Simulation summary

When a (11$\bar{2}$0)-oriented PtCoSi$_4$ surface (R$\bar{3}$m) (7.7 Å thick layer) is calculated with GGA-PBE, the work function φ is 5.12 eV.
When a carbon-on-nitrogen substitution (next to 2 In, 2 Sc and 2 Y) in Y$_2$ScInN$_4$ (Pmmm) (1 in every 16 substituted) is calculated with GGA-PBE, the calculated largest E$_g$ near the Fermi energy is 0.483 eV and the calculated energy gap between occupied and unoccupied states is 0.000 eV.
When a (10$\bar{1}$0)-oriented wurtzite AlSb surface (15.1 Å thick layer) is calculated with GGA-PBEsol, the specific surface energy is 0.55 J/m².
When SiTe$_2$ (I$\bar{4}$2d) is calculated with PET-MAD-S 1.6 (machine-learned potential), the cell volume per atom is 34.0 A^3/atom.
We ran GGA-PBE on Zn2SeTe (P3m1) and found that its hole effective mass (harmonic mean over directions) is 0.195 m0, its G$_H$ is 23.44 GPa, its modulus of elasticity (Hill average) is 60.47 GPa, its elastic stiffness constant C$_{11}$ is 80.99 GPa and its elastic stiffness constant C$_{12}$ is 34.81 GPa.
We ran GGA-PBE on a (11$\bar{2}$0)-oriented AgCuAl$_2$ surface (R3m) (8.6 Å thick layer) and found that its average nearest-neighbor distance is 2.583 Å, its height difference between the highest and lowest nuclei in the film is 7.195 Å and its smallest interatomic separation is 2.421 Å.
We ran GGA-PBEsol on a (111)-oriented alpha-Ge surface (19.7-Å-thick slab passivated with hydrogen) and found that its centre-to-centre vertical distance between the film's highest and lowest atoms other than hydrogen is 17.09 Å and its shortest distance between non-H atoms is 2.445 Å.
When a nanosheet of Ge$_2$SeS (Pmc2$_1$) (N = 2 layers) is calculated with rev-vdW-DF2, the average nearest-neighbor distance is 2.480 Å, the geometric thickness (center to center of the outermost atoms) is 7.998 Å and the average layer-to-layer distance is 5.375 Å.